With r²SCAN, we obtain for the (31-1) surface of MgZnGa (C2/m) a surface energy γ of 0.7 J m⁻².
Calculations on the (111) surface of CuEr4Pd3 (Pmm2, #25) with r²SCAN yield a surface energy γ of 1.2 J m⁻².
With r²SCAN, we obtain for the (211) surface of Hf2RuOs (Fm-3m) a surface energy γ of 2.9 J m⁻².
Calculations on the (10-17) surface of Bi2AsTe (R-3m) with r²SCAN+rVV10 yield a surface energy γ of 0.4 J m⁻².
Calculations on the (101) surface of AlGdPd (Pnma, #62) with r²SCAN yield a surface energy γ of 1.2 J m⁻².
With r²SCAN, we obtain for the (110) surface of Ga2Th (I41/amd, #141) a surface energy γ of 1.3 J m⁻².
Calculations on the (10-13) surface of CrLaO6Te (P-31c, #163) with r²SCAN+U (remark: may be polar) yield a surface energy γ of 1.3 J m⁻².
Calculations on the (10-13) surface of FeLaO6Te (P-31c, #163) with r²SCAN (remark: perhaps lowered by a distortion) yield a surface energy γ of 1.1 J m⁻².
With r²SCAN+rVV10, we obtain for the (111) surface of IrSiTa (Pnma, #62) a surface energy γ of 3.0 J m⁻².
Calculations on the (10-11) surface of AsGa3O7 (R3m, #160) with r²SCAN (remark: may be polar) yield a surface energy γ of 1.4 J m⁻².
Calculations on the (10-13) surface of PaPt3 (P63/mmc, #194) with r²SCAN yield a surface energy γ of 1.6 J m⁻².
Calculations on the (021) surface of perovskite GdO3Sc with r²SCAN+rVV10 yield a surface energy γ of 1.9 J m⁻².
Calculations on the (201) surface of CdLa2Rh2 (P4/mbm, #127) with DFT-LDA yield a surface energy γ of 1.0 J m⁻².
With r²SCAN, we obtain for the (100) surface of FeSbV (F-43m, #216) a surface energy γ of 1.5 J m⁻².
With r²SCAN, we obtain for the (112) surface of CePd2Si2 (I4/mmm) a surface energy γ of 1.3 J m⁻².
With r²SCAN, we obtain for the (111) surface of Ag2CdS3SeSi (Cm, #8) a surface energy γ of 0.4 J m⁻².
Calculations on the (110) surface of Cd2S4Si (I-4, #82) with r²SCAN yield a surface energy γ of 0.5 J m⁻².
With r²SCAN, we obtain for the (001) surface of orthorhombic perovskite LaMnO3 a surface energy γ of 1.1 J m⁻².
With r²SCAN, we obtain for the (001) surface of Ba3SnO4 (Pnma) a surface energy γ of 0.6 J m⁻².
Calculations on the (001) surface of ZrTaS4 (P2/m) with r²SCAN+rVV10 yield a surface energy γ of 0.2 J m⁻².
Calculations on the (110) surface of NbO4Ta (C2/m, #12) with r²SCAN yield a surface energy γ of 1.1 J m⁻².
Calculations on the (110) surface of B4Rh8Zn5 (Cmmm, #65) with r²SCAN yield a surface energy γ of 1.9 J m⁻².
With r²SCAN, we obtain for the (10-1) surface of Zr7GeO16 (P1) a surface energy γ of 1.3 J m⁻².
With r²SCAN, we obtain for the (110) surface of B2 RhSc (Pm-3m, #221) a surface energy γ of 1.8 J m⁻².
Calculations on the (010) surface of AlReSc (Imma, #74) with r²SCAN yield a surface energy γ of 2.1 J m⁻².
With r²SCAN, we obtain for the (111) surface of Ga5Ta2Zn (P-4m2, #115) a surface energy γ of 1.6 J m⁻².
With r²SCAN, we obtain for the (001) surface of CoLi2O4Sr (I-42m, #121) (remark: may be polar) a surface energy γ of 1.2 J m⁻².
Calculations on the (201) surface of B2Pd5 (C2/c, #15) with r²SCAN yield a surface energy γ of 1.7 J m⁻².
With GGA-PBEsol, we obtain for the (211) surface of Hg2O7Sb2 (Fd-3m, #227) a surface energy γ of 1.3 J m⁻².
With r²SCAN, we obtain for the (11-1) surface of Ca5N6Si2 (C2/c, #15) a surface energy γ of 1.1 J m⁻².
Calculations on the (010) surface of CuTe3Y4 (Cmmm, #65) with r²SCAN yield a surface energy γ of 0.6 J m⁻².
With r²SCAN, we obtain for the (102) surface of MgPtIn (Pnma) a surface energy γ of 1.1 J m⁻².